Ba4Cr2US9 (P321) was studied in r²SCAN+rVV10, where its crystallographic density D_x equals 4.97 g/cc.